r2SCAN on r2SCAN+rVV10 geometries run on bare (010) surface of NiSi (space group Pnma, b < a and b < c), surface Ni atom (bonded to 4 Si, and to C and Al of the adsorbate; 0.4 Å above the adsorbate-free surface's top heavy atom) beside intact adsorbed AlEt3, surface coverage 0.89 nm⁻² (remark: the thin slab distorts; the surface is metastable, as it has a lower form; at best metastable, as a reacted form is lower) finished: Ni Bader charge (ground state) = -0.47 e, Q_Bader of Ni (final state, incl. core-hole charge) = -0.09 e